Calculations on CsCaBr2Cl (Cmcm) with PBE yield a calculated density of 3.40 g/cm^3, a decomposition energy (negative if stable) of 15 meV per atom and a cohesion energy of 3.46 eV/atom.
Calculations on V7Ru (P4/mmm) with PBEsol yield a calculated density of 7.35 g/cm^3 and a density of states at the Fermi energy of 1.14 per eV per atom.
With r²SCAN+rVV10, we obtain for trigonal Bi3Te3BrCl2 (P31m) a calculated density of 6.33 g/cm^3, a decomposition energy (negative if stable) of 2 meV per atom and a cohesion energy of 2.80 eV/atom.
With r²SCAN+rVV10, we obtain for monoclinic bromine monofluoride (P21) a calculated density of 4.08 g/cm^3 and a cohesion energy of 1.73 eV/atom.